We ran DD-PBE0 on HSE06 geometries on a Ca$_\text{Ga}$-H$_\text{i}$ pair in beta-Ga$_{2}$O$_{3}$ in C2/m (charge +1, spin 1/2, on the Ga site with 6 O at a mean 2.00 Å, about C1 symmetry, nucleus: Ga with 4 O at 1.80 to 1.90 Å, 1.9 Å from the atom with the most spin) (remark: the isotropic part lacks core polarization) and found that its isotropic hf interaction constant a of ⁶⁹Ga is -71.8 MHz and its ⁶⁹Ga anisotropic hyperfine parameter b (A∥ = a + 2b) is 1.97 MHz. We ran r²SCAN on HSE06 geometries on a Li$_\text{Ga}$-Li$_\text{i}$ pair in hexagonal GaN (charge +1, spin 1, about Cs symmetry, nucleus: Ga with 4 N at 1.91 to 2.00 Å and 1 Li at 2.48 Å, 2.0 Å from the atom with the most spin) (remark: the isotropic part lacks core polarization; in a test radical the isotropic part was over 25% off the all-electron value) and found that its isotropic hf interaction constant a of ⁶⁹Ga is -46.2 MHz and its ⁶⁹Ga anisotropic hyperfine parameter b (A∥ = a + 2b) is 1.04 MHz.